Computed values

Calculations on tetragonal TaFe₂Ni₂Zn in P4̄m2 (periodic 2/2 multilayer) with DFT (r2SCAN) yield a density of states within about 0.4 eV of the Fermi level of 0.742 states/eV per atom, a spin polarisation near the Fermi level of -23.53 % and a largest spin moment on one atom of 2.464 μB.

With WC, we obtain for Y6ZnCdN2 in P4/mmm (1 + 1 superlattice) a density of states within about 0.4 eV of the Fermi level of 0.932 states/eV per atom.

Calculations on orthorhombic TaRuGe in Pnma with DFT (r2SCAN) yield a density of states within about 0.4 eV of the Fermi level of 0.567 states/eV per atom.

With LDA+SOC, we obtain for MoIr2Ga in P4/mmm a density of states within about 0.4 eV of the Fermi level of 0.467 states/eV per atom.

With AM05, we obtain for Mo4AlRuN2 in P-6m2 (2 + 2 superlattice) a density of states within about 0.4 eV of the Fermi level of 0.677 states/eV per atom.

With vdW-DF-cx, we obtain for orthorhombic Nb₅RuSiGe in Pmm2 (periodic 1/1 multilayer) a density of states within about 0.4 eV of the Fermi level of 0.543 states/eV per atom.

Calculations on rhombohedral ordered InTe₀.₅Se₀.₅ in R3m with BEEF-vdW yield a density of states within about 0.4 eV of the Fermi level of 0.251 states/eV per atom.

With hybrid DFT (HSE06), we obtain for orthorhombic IrCo₃ in Imm2 a density of states within about 0.4 eV of the Fermi level of 0.374 states/eV per atom, a spin polarisation near the Fermi level of -25.06 % and a largest spin moment on one atom of 2.147 μB.

Calculations on orthorhombic ordered Al₀.₅Ga₀.₅ in Amm2 (periodic 3/3 multilayer) with DFT (r2SCAN) yield a density of states within about 0.4 eV of the Fermi level of 0.361 states/eV per atom.

With BEEF-vdW, we obtain for TaNbB4 in P6/mmm (2 + 2 superlattice) a density of states within about 0.4 eV of the Fermi level of 0.357 states/eV per atom, a shear modulus (Hill average) of 202.3 GPa, a Young's modulus (Hill average) of 494.5 GPa, an elastic constant C11 of 597.0 GPa, an elastic constant C12 of 128.6 GPa and an elastic constant C13 of 199.6 GPa.

With BEEF-vdW, we obtain for tetragonal CrCoCuIn in P4/nmm (periodic 1/1 multilayer) a density of states within about 0.4 eV of the Fermi level of 0.820 states/eV per atom, a spin polarisation near the Fermi level of 38.55 % and a largest spin moment on one atom of 2.916 μB.

With DFT (r2SCAN), we obtain for TiW2N in P4/nmm a density of states within about 0.4 eV of the Fermi level of 0.566 states/eV per atom.